Calculated properties

compound & symmetry & system & theory & result \\
\hline
aluminium antimonide (110) surface & - & 19.6 Å film & PBEsol & average nearest-neighbor distance 2.662 Å; film thickness measured between the outermost atomic centers 17.99 Å; shortest interatomic distance d_min 2.641 Å \\
Cu2Bi2Al2S3Cl8 & P6_3/m & 2D slab, 2 layers & PBE+D3(BJ) & conduction band minimum below the vacuum level 4.9 eV \\